Ru(0001) slab with an ordered (2×2) overlayer of O adatoms in threefold hcp positions (¼ monolayer), surface Ru atom (bonded to 9 Ru, and to C of the adsorbate; 1.1 Å below the adsorbate-free surface's top heavy atom) beside intact adsorbed CO, θ = 0.99 nm⁻² by RPBE ΔSCF on r2SCAN+rVV10 geometries => Ru 3d5/2 binding energy (referenced to the Fermi level, calibrated to one measured line) 279.80 eV, Ru 3d5/2 chemical shift referenced to the substrate's own Ru 3d5/2 line -0.20 eV